## free pair of neutral neon and zirconium atoms, head-on approach along the lowest potential curve found, at the stated c.m. energy
scalar-relativistic MP2 results
remark: not checked against measurements
apsis of the collision at 3000 eV: 0.3052 Å